Computed values

formula, space group, system, method, remark, "relaxed ΔW_sep per Sc atom (bulk-to-surface E_seg, negative if embrittling) [eV]", relative change in relaxed cleavage energy compared with the pristine crystal [%], relaxed work of separation W_sep (both surfaces combined) [J/m2]
MoSi2, I4/mmm, "cleavage through a sheet of Sc on Mo sites in the (001) plane, C11b structure, 2.44 Sc per nm² or 1 per 4 primitive cells of the plane, neutral cell, cut between atomic planes 1.33 Å apart, with Si outermost on both sides", RPBE on rescaled r²SCAN geometries, not checked against measurements, -1.90, -16.8, 3.61